Calculated properties

- SiO2 (amorphous, 4.1 surface OH per nm²), C atom (in C4H12N2Zr; bonded to 3 H and N; one of 4 alike) of the adsorbed product of the step O-H* + O-Zr(NMe2)3* → (O)2Zr(NMe2)2* + HNMe2 (earlier: Zr(NMe2)4 binds at O-H and loses NMe2 as HNMe2), at a coverage of 0.69/nm²: HSE06 ΔSCF on r2SCAN+rVV10 geometries (remark: not checked against measurements; one small patch, and a learned potential made the glass; the surface is metastable, as it has a lower form; the product may have lower forms) core-level C 1s binding-energy shift (relative to C bonded to 3 H and N in gaseous Zr(NMe2)4) 0.18 eV
- IGZO [No. 10], N atom occupying an O lattice site, cations ordered, O site, first shell of 2 Ga + 2 Zn with mean distance 2.03 Å, m_tot = 2 μB at q = +1 and 1 μB at q = 0, metastable (not lowest-energy) state at q = +1: DFT-HSE06 (remark: one charge is never the lowest (negative U)) transition level above valence band (+1/0) 0.31 eV, transition level below conduction band (+1/0) 2.71 eV
- CF2O(ads) on Ru(0001): rev-vdW-DF2 (remark: some starts fell apart, so it may be short-lived) shortest bond from adsorbate O to surface Ru 2.17 Å, shortest bond from adsorbate C to surface Ru 2.11 Å, O-C bond length within the adsorbate 1.38 Å, longest C-F bond length within the adsorbate 1.39 Å